Computed values

Compound & Space group & System & Functional & Result & measured \\
\hline
CdMnTe2 & Cmmm & +2% biaxial strain in the (100) plane & DFT-PBE & length of lattice vector a 8.594 angstrom; lattice parameter b 12.20 angstrom; unit cell dimension c 4.119 angstrom; calculated density 6.498 g/cm3; nearest-neighbor distance averaged over all atoms 2.976 angstrom; shortest Mn–neighbor distance in the first coordination shell 2.974 angstrom & - \\
Mo2SeTe3 & P3m1 & - & PBE+D3(BJ) & length of lattice vector a 3.440 angstrom; unit cell dimension c 13.44 angstrom; calculated density 7.880 g/cm3; nearest-neighbor distance averaged over all atoms 2.657 angstrom; shortest Se–neighbor distance in the first coordination shell 2.553 angstrom; longest Se–neighbour distance in the first coordination sphere 2.553 angstrom & - \\
rock-salt YSe & Fm-3m & - & DFT-PBEsol & length of lattice vector a 5.691 angstrom; calculated density 6.049 g/cm3; nearest-neighbor distance averaged over all atoms 2.846 angstrom & a = 5.703 Å (rock-salt) \\
TiNbSi2 & Pmm2 & - & DFT-PBEsol & length of lattice vector a 3.525 angstrom; lattice parameter b 3.772 angstrom; unit cell dimension c 4.463 angstrom; calculated density 5.512 g/cm3; nearest-neighbor distance averaged over all atoms 2.586 angstrom & - \\